Cd3ZnS2Te2 (Pm) by HSE06@PBE => theoretical band gap 0.93 eV
AgYTe2 (I-42d) by DFT-LDA => density 5.497 g/cm³, mean distance to the nearest neighbour 2.772 Å, lattice constant a 6.401 Å, lattice constant c 13.33 Å, mean distance from Y to its 4 nearest neighbours 2.895 Å; vs measured: AgYTe2 (trigonal, CuScS2 type, P3m1): density 6.6 g/cm³ (X-ray)
Sn2Ge2SSe3 (Pm), 2 + 2 superlattice by rev-vdW-DF2 => energy of formation -0.37 eV/atom
CoNiGe4 (cobalt nickel germanide) (R-3m) by DFT (PBEsol) => density 7.637 g/cm³, mean distance to the nearest neighbour 2.417 Å, lattice constant a 3.972 Å, lattice constant c 19.48 Å, mean distance from Ge to its 4 nearest neighbours 2.434 Å
Li2Cu2TiS4 (lithium copper titanium sulfide) (I-42m), 1/1 superlattice by DFT (PBE) => density 3.153 g/cm³, mean distance to the nearest neighbour 2.334 Å, lattice constant a 5.702 Å, lattice constant c 10.27 Å, mean distance from Cu to its 4 nearest neighbours 2.377 Å, mean distance from Li to its 4 nearest neighbours 2.420 Å
SnGeS2Se2 (P3m1), 1/1 superlattice by PBEsol+D3(BJ) => shear modulus (Hill average) 23.41 GPa, Young's modulus (Hill average) 60.36 GPa, elastic constant C11 126.3 GPa, elastic constant C12 44.00 GPa, elastic constant C13 30.07 GPa, elastic constant C33 41.72 GPa
Zn2SeS (P3m1), 4/4 superlattice by DFT (PBEsol) => density 4.829 g/cm³, mean distance to the nearest neighbour 2.364 Å, lattice constant a 3.884 Å, lattice constant c 25.46 Å, mean distance from S to its 4 nearest neighbours 2.348 Å, mean distance from Se to its 4 nearest neighbours 2.416 Å
Ge2N2O (Cmc21) by PBE0@PBE => theoretical band gap 5.11 eV
Ni (Fm-3m) by DFT (PBE) => lattice constant a 3.519 Å, density 8.947 g/cm³, mean distance to the nearest neighbour 2.488 Å, mean distance from Ni to its 12 nearest neighbours 2.488 Å; vs measured: a = 3.524 Å (fcc), density 8906 kg/m³ (293 K)
InPN2, two-dimensional structure, double layer, interlayer rotation 180°, N–N eclipsed across the interface by PBE+D3 => theoretical band gap 0.00 eV
HfScN2 (hafnium scandium nitride) (P4/mmm), 3/3 superlattice by SevenNet-l3i5 (machine-learned potential) => bulk modulus 226 GPa
GaSe (gallium selenide), two-dimensional structure, 2L, θ = 180°, Se-over-hollow registry by HSE06@PBE => electron affinity 3.69 eV
CoO2 (cobalt oxide), two-dimensional structure, bilayer, 0° twist, O over deeper-lying O by r2SCAN+D3(BJ) => density of states within about 0.2 eV of the Fermi level 0.653 states/eV per atom, spin polarisation near the Fermi level -98.64 %, largest spin moment on one atom 0.719 μB, binding energy of the two layers 0.330 J/m²
FeRuCo3Ni3 (Pmm2), 2 + 2 superlattice by PET-OMat-S (machine-learned potential) => bulk modulus 175 GPa
CaLaBi (I4/mmm), 1 + 1 superlattice by DFT (PBE) => density of states within about 0.4 eV of the Fermi level 0.778 states/eV per atom
MgZnSi2N4 (P3m1), 2/2 superlattice by PET-MAD-S 1.6 (machine-learned potential) => volume 10.6 Å³/atom